Computed values

We ran transition-state theory on optB88-vdW//r2SCAN+rVV10 on the reaction [C6H5O3P]H* + Ru(EtCp)2 → [C6H5O3P]Ru(EtCp)* + EtCpH (Ru(EtCp)2 = bis(ethylcyclopentadienyl)ruthenium) at a full inhibitor layer of phenylphosphonic acid (bound by PhPO3H2 → PC6H6O3* + ½ H2; 4.5 per nm²), less one molecule per cell, on bare TiN(100) surface (10 Pa gas pressure, 1.78 nm² cell) (remark: not checked against measurements; a higher saddle may lie on the way; no saddle was found; the products lie above the transition state; with estimated vibrations) and found that its log10 γ (γ = reaction probability per collision) at 250 °C is -22.4.
When the reaction Mo(PhEt)2 → C16H19Mo* + H* (by C-H scission; Mo(PhEt)2 = bis(ethylbenzene)molybdenum) at a full inhibitor layer of aniline (bound by aniline → C6H6N* + ½ H2; 2.7 per nm²) on bare W(110) (1.48 nm² cell, gas at 10 Pa) is calculated with transition-state theory on rev-vdW-DF2//r2SCAN+rVV10 (remark: not checked against measurements; a structure isn't fully relaxed; with estimated vibrations), the log10 γ (γ = reaction probability per collision) at 250 °C is -8.1.